Simulation summary

Task: estimate the HSE06 result for AuLaSi [P6̄m2, #187].
Answer: calculated VBM–CBM gap 0.00 eV